First-principles data

Calculations on Ba2CoB2O6 (R-3m) ((0001) biaxial strain, ε = +2.4%) with optB88-vdW (remark: doubtful: the average over energy may be far from the value at the Fermi level itself, and can even change the other way) yield an average DOS within approximately ±0.4 eV of the Fermi level of 0.333 states/eV per atom.

Calculations on Sc4Hf2TlIn (P4/mmm) ((001) biaxial strain, ε = +1.5%) with HSE12s yield an average DOS within approximately ±0.4 eV of the Fermi level of 0.814 states/eV per atom, an E_strain of 1.684 meV atom⁻¹ and a mean in-plane stress σ_∥ (positive = tensile) of 0.857 GPa.

With mBEEF, we obtain for Au2ClF3 (C2) (C2-ordered, unlike-pair fraction 50%) an average DOS within approximately ±0.4 eV of the Fermi level of 0.379 states/eV per atom.

Calculations on V4O9 (Pnma) (uniaxially strained by +1.5% along [010]) with DFT (PBEsol) yield an average DOS within approximately ±0.4 eV of the Fermi level of 0.323 states/eV per atom, a spin polarization ratio near the Fermi energy of 52.48 %, a largest single-site spin moment (m_max) of 0.768 μ_B, an E_strain of 2.015 meV atom⁻¹ and a σ_uniaxial (tensile > 0) of 3.784 GPa.

With TM, we obtain for Fe2Ni3Ge (P-3m1) an average DOS within approximately ±0.4 eV of the Fermi level of 0.756 states/eV per atom, a spin polarization ratio near the Fermi energy of -38.35 % and a largest single-site spin moment (m_max) of 2.733 μ_B.

With DFT (PBEsol), we obtain for InB6As3Sb4 (R3m) an average DOS within approximately ±0.4 eV of the Fermi level of 0.165 states/eV per atom.

Calculations on Hf2SiNi4Ge4 (Immm) with AM05 yield an average DOS within approximately ±0.4 eV of the Fermi level of 0.457 states/eV per atom.

Calculations on FeCoPd4Si10 (C2/m) with HSE06 hybrid DFT yield an average DOS within approximately ±0.4 eV of the Fermi level of 0.292 states/eV per atom, a spin polarization ratio near the Fermi energy of 17.48 % and a largest single-site spin moment (m_max) of 2.289 μ_B.

Calculations on WFePt6 (P4/mmm) with r2SCAN meta-GGA yield an average DOS within approximately ±0.4 eV of the Fermi level of 0.743 states/eV per atom and a largest single-site spin moment (m_max) of 3.474 μ_B.

Calculations on Lu6O3N2 (C2/m) (+1.5% biaxial strain in the (100) plane) with DFT (PBEsol) yield an average DOS within approximately ±0.4 eV of the Fermi level of 0.326 states/eV per atom, an E_strain of 5.863 meV atom⁻¹ and a mean in-plane stress σ_∥ (positive = tensile) of 4.412 GPa.

Calculations on Ti5NbRu6 (Immm) with vdW-DF-cx yield an average DOS within approximately ±0.4 eV of the Fermi level of 0.500 states/eV per atom.

Calculations on Mn4FeRu3Ni4Ga4 (P-43m) (uniaxially strained by +1.5% along [111]) with DFT (PBEsol) yield an average DOS within approximately ±0.4 eV of the Fermi level of 0.696 states/eV per atom, a spin polarization ratio near the Fermi energy of 49.69 %, a largest single-site spin moment (m_max) of 3.024 μ_B, an E_strain of 2.606 meV atom⁻¹ and a σ_uniaxial (tensile > 0) of 4.494 GPa.